Computed values

Tl3Eu (Pm-3m) / DFT (r2SCAN) / ΔH_f -0.3 eV per atom
AgPt3 (R-3m) / DFT (r2SCAN) / main component V_zz of the EFG tensor at Ag -4.57 ×10²¹ V/m² / electric field gradient asymmetry η at the silver nucleus 0.00
Np3CeO8 (Cmmm) / DFT (r2SCAN) / magnetic moment on the cerium atom 0.18 μ_B
Al6GaZn8 (P-3) / DFT (r2SCAN) / absorption cross section per particle volume (C_abs/V) for a small sphere immersed in water, 400 to 700 nm 3.8 μm²/μm³ / absorption cross section per particle volume (C_abs/V) for a small sphere immersed in water, 700 to 1350 nm 1.0 μm²/μm³
ZrRh2Si (Cmcm) / DFT (r2SCAN) / ε_1 at 633 nm 6.0 / dielectric loss factor ε″ at 633 nm wavelength 25
TaTiGe2Sb2 (P4mm) / DFT (r2SCAN) / modulus of the tantalum nuclear quadrupole coupling e²Qq/h 1192 MHz / Ta NQR frequency ν_NQR (highest line) 255 MHz / main component V_zz of the EFG tensor at Ge -13.6 ×10²¹ V/m² / electric field gradient asymmetry η at the germanium nucleus 0.02 / modulus of the germanium nuclear quadrupole coupling e²Qq/h 64.4 MHz / Ge NQR frequency ν_NQR (highest line) 10.7 MHz
Ta2NbW8 (C2/m) / DFT (r2SCAN) / Fermi-level DOS including spin-orbit effects 0.39 per eV per atom / cohesive energy with SOC 7.54 eV per atom
AlMnCrC (P-3m1) / DFT (r2SCAN) / bulk modulus B_0 167 GPa
Ni13Fe3 (P-6m2) / DFT (r2SCAN) / bulk resistivity times mean free path along the axis where the product is largest 11.4 ×10⁻¹⁶ Ω m² / degree of spin polarization of the current 79 %
Sc6BiSe3S2 (C2/m) / DFT (r2SCAN) / interband imaginary permittivity ε″ at 0.5 eV 54 / interband imaginary permittivity ε″ at 0.75 eV 49 / interband imaginary permittivity ε″ at 1 eV 23 / interband imaginary permittivity ε″ at 1.25 eV 13 / interband imaginary permittivity ε″ at 1.5 eV 11 / interband imaginary permittivity ε″ at 2 eV 6.2
C6H10O (P212121) / r²SCAN+rVV10 shifted to the HSE06 gap / static refractive index n(0) 1.60 / high-frequency relative permittivity 2.55 / n at 589 nm 1.61 / optical birefringence (λ → ∞) 0.064 / double refraction for 589 nm light 0.068 / reciprocal dispersive power 63
Al3Zn5 (Cmmm) / DFT (r2SCAN) / Zn 3d PDOS at E_F (states/eV/Zn atom) 0.011 / Al 3p PDOS at E_F (states/eV/Al atom) 0.30
Nb11Ti (Cmmm) / DFT (r2SCAN) / Fermi-level density of states 1.50 per eV per atom
C14H4N2O8Zn2 (P42/mnm) / r²SCAN+rVV10 shifted to the HSE06 gap / ordinary refractive index at 589 nm 1.52 / refractive index for 589 nm light polarised parallel to the c-axis 1.77
Sn2InCoTe (P4/mmm) / r²SCAN+rVV10 / Te 5p PDOS at E_F (states/eV/Te atom) 0.076
SmTbY2N4 (P2/m) / hybrid DFT (HSE06) (remark: 4f levels left out) / calculated bandgap 0.9 eV
Mg5Rb2As4 (Cmcm) / hybrid DFT (HSE06) / calculated minimum direct band gap 2.12 eV / calculated SOC-corrected band gap 2.05 eV
AlGa2Ti2 (P4/m) / DFT (r2SCAN) / elastic constant C16 -2.6 GPa
MgZrPtAg (F-43m) / DFT (r2SCAN) / Zr 4d PDOS at E_F (states/eV/Zr atom) 1.48 / Pt 5d PDOS at E_F (states/eV/Pt atom) 0.26 / Ag 4d PDOS at E_F (states/eV/Ag atom) 0.12
MFM-300(V(IV)) (C16H6O10V2) / r²SCAN+rVV10 / magnetic moment on the vanadium atom 0.79 μ_B
VCuCs2Se4 (Fddd) / r²SCAN+rVV10 / minimum vanadium–selenium bond distance d_min 2.30 Å / minimum copper–selenium bond distance d_min 2.40 Å / minimum cesium–selenium bond distance d_min 3.58 Å
GeNb3O6 (P63/mcm) / DFT (r2SCAN) / interband imaginary permittivity ε″ at 3 eV 9.0 / interband imaginary permittivity ε″ at 5 eV 5.9
Zn3RhY (P21/m) / DFT (r2SCAN) / interband imaginary permittivity ε″ at 3 eV 14 / interband imaginary permittivity ε″ at 5 eV 6.5
VTiNaTe4 (P1) / r²SCAN+rVV10 / volume per atom 29 Å³/atom
C10H6Cl4CuI2N2 (C2/m) / r²SCAN+rVV10 / main component V_zz of the EFG tensor at Cu -11.9 ×10²¹ V/m² / electric field gradient asymmetry η at the copper nucleus 0.14 / modulus of the copper nuclear quadrupole coupling e²Qq/h 63.1 MHz / Cu NQR frequency ν_NQR (highest line) 31.7 MHz / main component V_zz of the EFG tensor at N -5.18 ×10²¹ V/m² / electric field gradient asymmetry η at the nitrogen nucleus 0.22
ZnCuIr2 (C2/m) / DFT (r2SCAN) / elastic constant C46 25.9 GPa
Ag3NiTi8 (P4/mmm) / DFT (r2SCAN) / Drude plasma frequency 2.77 eV / v_F,rms 3.08 ×10⁵ m/s / ρλ 21.5 ×10⁻¹⁶ Ω m² / min. plasma freq. 2.60 eV / largest principal plasma frequency 2.86 eV / electrical resistivity times electron mean free path (ρ·λ) for transport along the best axis 20.6 ×10⁻¹⁶ Ω m²
Sc2Mg5Zr (Amm2) / DFT (r2SCAN) / calculated bandgap 0.0 eV
CsNa2Hg2F7 (I4/mmm) / DFT (r2SCAN) / minimum mercury–fluorine bond distance d_min 2.26 Å / minimum sodium–fluorine bond distance d_min 2.31 Å / minimum cesium–fluorine bond distance d_min 3.25 Å
C4H9B5La2O15 (Cc) / r²SCAN+rVV10 / elastic constant C46 4.2 GPa
In2CuRh4Mn (P4/mmm) / DFT (r2SCAN) / average Bader volume of Mn 10.8 Å³ / average Bader volume of Rh 17.2 Å³ / average Bader volume of Cu 11.6 Å³ / average Bader volume of In 14.1 Å³
SnAlAu (C2/m) / DFT (r2SCAN) / electron occupation of the 5d subshell per gold atom 9.5 / DOS-weighted average of E − E_F over occupied Au 5d states -5.70 eV / electron occupation of the 3p subshell per aluminum atom 2.2 / DOS-weighted average of E − E_F over occupied Al 3p states -4.42 eV / electron occupation of the 5s subshell per tin atom 1.6 / DOS-weighted average of E − E_F over occupied Sn 5s states -6.71 eV